Simulation summary

Formula & Symmetry & Theory & Net magnetic moment [μB/atom] \\
\hline
tin sesquioxide & P2₁/c & vdW-DF3-opt2 & 0.00 \\
TiY₂N₃ & Immm & r2SCAN & 0.00 \\